First-principles data

* bare TiN(100) slab, tricarbonyl(trimethylenemethane)ruthenium adsorbed on a full inhibitor layer of diethyl disulfide (bound by Et2S2 → 2 C2H5S*; 2.8 per nm²), less one molecule per cell,, 1.78 nm² supercell, gas pressure 10 Pa: transition-state theory on optB88-vdW//r²SCAN+rVV10 (remark: not checked against measurements; with estimated vibrations) log10(equilibrium coverage) of the molecularly adsorbed species at 250 °C, as a fraction of sites and with reactions neglected -4.8
* amorphous HfO2 with 6.7 OH per nm², reaction O-H* + Hf(NMe2)4 → O-Hf(NMe2)3* + HNMe2 (Hf(NMe2)4 = tetrakis(dimethylamido)hafnium) at a full inhibitor layer of benzotriazole (bound by benzotriazole + OH* → C6H4N3* + H2O; 4.2 per nm²), less one molecule per cell,, 1.19 nm² cell: HSE06-D3(BJ)//r²SCAN+rVV10 (remark: not checked against measurements; a surface atom is drawn up, over an unknown barrier; one patch of a glass that a learned potential made) adsorbed-product state energy with respect to the isolated reactants 0.77 eV, reaction energy including product desorption, relative to the separated reactants -0.02 eV
* α-cristobalite SiO2(101) surface with 4.9 OCH3 groups per nm², reaction OMe* + MoOCl4 → MoOCl4(OMe)* (bound by one of its O in the place of that OMe), 1.63 nm² of surface per supercell: ωB97M-V//r²SCAN+rVV10 (remark: not checked against measurements) adsorbed-product state energy with respect to the isolated reactants -0.16 eV